DFT results

At the hybrid DFT (HSE06) level, a (010)-oriented surface of monoclinic Br1 Li1 O2 Po1 [P21/m, #11] (8.2 Å thick film) shows an ionization potential (IP) of 7.15 eV.
According to OFR2, rhombohedral Mg3 Rh4 V1 [R-3m, #166] has a density of states within about 0.4 eV of the Fermi energy of 0.459 states/eV per atom.
According to DFT (PBEsol), a (11-20)-oriented surface of hexagonal In1 Sn3 [P-6m2, #187] (6.6 Å thick film) (remark: doubtful: the k-mesh, or the interpolation on it, may be too coarse) has a density of states within about 0.2 eV of the Fermi energy of 0.378 states/eV per atom.
According to DFT (PBEsol), Ag8Ge [I4/mmm] has a formation enthalpy of 0.03 eV/atom.
According to HSE12s, zinc incorporated on the nickel sublattice (Zn_Ni) (site 2 of 3) in orthorhombic Fe3 Mn1 Ni3 Pt1 [Imm2, #44] (x_Zn = 8.33%) has a density of states within about 0.4 eV of the Fermi energy of 0.279 states/eV per atom, a spin polarization near the Fermi level of -28.43 %, a total spin moment per cell of 65.73 Bohr magnetons and a maximum local spin moment of 4.050 Bohr magnetons.
At the vdW-DF-C09 level, monoclinic Mo2 Re1 S5 Te1 [Cm, #8] shows a calculated band gap of 0.00 eV.
At the DFT (LDA) level, a (110)-oriented surface of monoclinic Ge2 Si2 Sn1 [C2/m, #12] (8.0 Å slab, dangling bonds saturated with H) shows a calculated direct gap E_g,dir of 1.545 eV.
At the DFT (PBEsol) level, Sc4Ag2ZnCd [C2/m] shows a density of states within about 0.4 eV of the Fermi energy of 0.985 states/eV per atom and an energy relative to the composition-weighted average of Sc2AgZn and Sc2AgCd in their Pmma forms of 8.269 meV per atom.
According to DFT (r2SCAN), a neutral aluminum vacancy defect (Vac_Al) in cubic Al2 Cu1 Rh1 [Fm-3m, #225] (32 atoms per supercell) has a density of states within about 0.4 eV of the Fermi energy of 0.348 states/eV per atom.
According to DFT (r2SCAN), the (11-20) surface of Ru2Rh2Co3 [R3m] (6.5 Å film) (remark: doubtful) has a mean NN distance of 2.451 Å, a distance between the top and bottom atomic planes of the slab of 5.172 Å and a smallest interatomic separation of 2.308 Å.
At the r²SCAN+D3(BJ) level, arsenic incorporated on the sulfur sublattice (As_S) (6-fold site) in orthorhombic Au2 K1 Rb1 S2 [Amm2, #38] (sublattice concentration 1/8) shows a total spin moment per cell of 1 Bohr magnetons and a maximum local spin moment of 0.341 Bohr magnetons.
According to DFT (r2SCAN), trigonal Cl6 Mo1 Na2 [P-31m, #162] has a density of states within about 0.4 eV of the Fermi energy of 0.275 states/eV per atom, a spin polarization near the Fermi level of 99.98 % and a maximum local spin moment of 1.707 Bohr magnetons.
According to PET-OMat-S (machine-learned potential), monoclinic Al3 Ga2 P5 [Cm, #8] has an average volume per atom of 20.9 Å³ per atom.
Measurements on TiB2 (P6/mmm) find a work function of 3.95 eV (Richardson constant 35 A/cm2/K2, thermionic emission). At the HSE12s level, the (10-11) surface of AlB2-type TiB2 [P6/mmm] (12.1 Å film) shows a work function Φ of 4.55 eV.
At the N12 level, monoclinic Cd1 Hg1 Mg4 Se8 Zn2 [Pm, #6] shows a harmonic average of the effective mass of holes over crystal directions of 0.331 m_e.
At the PET-OMat-S (machine-learned potential) level, Ru4PdSi5 [P4/mmm] (remark: without LO-TO splitting) shows a highest optical phonon frequency at Γ of 466 cm^-1.
According to r²SCAN+rVV10, Pt3Au2Cu4 [C2/m] has a density of states within about 0.2 eV of the Fermi energy of 0.379 states/eV per atom.
According to DFT (PBEsol), a (10-10)-oriented surface of hexagonal Ga1 O1 Sc3 [P63/mmc, #194] (21.0 Å thick film) has a surface energy γ of 1.39 J/m^2.
At the r²SCAN+D3(BJ) level, magnesium incorporated on the silicon sublattice (Mg_Si) in orthorhombic SiSe2 [Ibam, #72] (sublattice concentration 1/12) (remark: doubtful: the moment doesn't fit the electron count, so bands are partly filled on this k-mesh) shows a total spin moment per cell of 1.792 Bohr magnetons and a maximum local spin moment of 0.156 Bohr magnetons.
According to DFT (r2SCAN), triclinic As1 O8 P1 Zn3 [P1, #1] has an average volume per atom of 11.6 Å³ per atom.
According to DFT (LDA), orthorhombic Hf1 Si2 Ta3 [Fmm2, #42] has a density of states within about 0.4 eV of the Fermi energy of 0.575 states/eV per atom.
At the DFT (r2SCAN) level, tetragonal Ge1 In2 S1 [I-42d, #122] shows a conduction-band effective mass of 0.03 m_e.
At the HISS level, a (11-20)-oriented surface of rhombohedral Cr1 Rb1 Se2 [R-3m, #166] (5.7 Å thick film) shows a net spin moment of 0.75 μB/atom.
At the DFT (r2SCAN) level, a (001)-oriented surface of orthorhombic Ga1 Mg1 Sc1 [Pnma, #62] (12.5 Å thick film) shows a surface energy γ of 1.38 J/m^2.
According to HSEsol, trigonal H2 S2 Sr1 [P-3m1, #164] has a calculated band gap of 4.58 eV.
At the DFT (r2SCAN) level, iridium incorporated on the zirconium sublattice (Ir_Zr) in K2NiF4-type Ba2ZrO4 (sublattice concentration 1/5) shows an energy of substitution of 8.49 eV.
At the SevenNet-0 (machine-learned potential) level, a (100)-oriented surface of tetragonal Ge2 Ti2 V1 [P4/mbm, #127] (13.1 Å thick film) shows a surface energy γ of 2.15 J/m^2.
According to HISS, hexagonal Ni1 Pt5 [P-62m, #189] has a density of states within about 0.2 eV of the Fermi energy of 0.635 states/eV per atom, a spin polarization near the Fermi level of -65.38 % and a maximum local spin moment of 1.143 Bohr magnetons.
At the WC level, the (110) surface of Ti2TaSn [P4/mmm] (9.6 Å film) shows a density of states within about 0.2 eV of the Fermi energy of 1.132 states/eV per atom.
According to AK13, triclinic As2 Cu1 Fe2 H2 O10 [P-1, #2] (remark: not the ground state) has a maximum local spin moment of 4.165 Bohr magnetons.
According to r²SCAN+rVV10, Ni substituting for Al in CuAlTe2 [I-42d] (10% Ni) (remark: doubtful: the moment doesn't fit the electron count, so bands are partly filled on this k-mesh) has a total spin moment per cell of 2.768 Bohr magnetons and a maximum local spin moment of 1.174 Bohr magnetons.
At the DFT (PBEsol) level, gallium incorporated on the zinc sublattice (Ga_Zn) in tetragonal Ag5 Ca2 Zn2 [P4/mmm, #123] (sublattice concentration 1/8) shows an energy of substitution of -0.28 eV.